compound	space group	system	functional	remark	result
Zr₆Pb₂O (zirconium lead oxide)	P3̄m1, No. 164	-	PET-MAD-S 1.6 (machine-learned potential)	-	G_VRH 32.97 GPa; VRH-averaged elastic modulus E 89.81 GPa; C11 157.7 GPa; C12 92.92 GPa; C13 72.99 GPa; C33 181.6 GPa
SrLa₂SnO₆ (strontium lanthanum tin oxide)	R3̄, No. 148	on the lattice of CaLa2SnO6	PBEsol	-	calculated bandgap energy 4.14 eV
LuTi2Ir2	I4/mmm	-	r2SCAN+rVV10	-	V/N 18.7 Å^3/atom
Cu₂CoI₄ (copper cobalt iodide)	Fmm2, No. 42	-	PBEsol	doubtful: the gap is so narrow that the bands may be inverted	hole effective mass (harmonic mean over directions) 0.704 mₑ
C₈H₆N₂S₆	P2₁/c, No. 14	at 1 GPa	LDA	-	me* 0.55 mₑ
Mo₂Ba₂PO₅	P4/mmm, No. 123	-	PBEsol	-	formation energy -2.04 eV/atom
NbFeIrNi intermetallic	Pmmm, No. 47	-4.5% biaxial strain in the (001) plane	TPSS	-	density of states within about 0.2 eV of the Fermi energy 0.565 states/eV per atom; mean Fermi velocity ⟨vF⟩ 4.047 10⁵ m/s; spin polarisation in the vicinity of the Fermi level -38.33 %; maximum spin magnetic moment on a single atom 1.650 Bohr magnetons
bismite (Bi₂O₃)	-	+3% biaxial strain in the (001) plane	r²SCAN	-	largest Bi–ligand distance in the first coordination shell 2.859 Å; strain along the (001) plane normal -1.376 %
TiNb2PtCu6	P4mm	-	PBEsol	-	density of states within about 0.2 eV of the Fermi energy 0.791 states/eV per atom
HfPtGe (hafnium platinum germanide)	Pnma, No. 62	-	vdW-DF3-opt1	-	V/N 16.6 Å^3/atom
In₂Sc₂P₃F₃	C2, No. 5	-	LDA	doubtful: it includes the strain energy of another functional's geometry	formation energy -1.76 eV/atom
Hf₃Ta₂WN₆ (hafnium tantalum tungsten nitride)	P3m1, No. 156	-	r²SCAN	-	V/N 11.0 Å^3/atom
TiRhCoCu intermetallic	Pmmm, No. 47	-	PBEsol	-	formation energy -0.39 eV/atom
BaZrTiO₅ (barium zirconium titanium oxide)	C2/c, No. 15	-	r²SCAN	-	mass density 4.747 g/cm3; avg. NN distance rNN 1.971 Å; unit-cell edge length a 7.269 Å; b-axis length 9.713 Å; unit-cell parameter c 7.719 Å; β angle of the conventional unit cell 113.8 deg
Ta₅Al intermetallic	C2/m, No. 12	-	LDA	-	density of states within about 0.2 eV of the Fermi energy 0.841 states/eV per atom
FeMn3Ni3	R3m	-0.8% uniaxial strain along [0001]	PBEsol	-	density of states within about 0.2 eV of the Fermi energy 1.498 states/eV per atom; strain energy Es 0.945 meV/atom; σ (uniaxial, tension positive) -3.836 GPa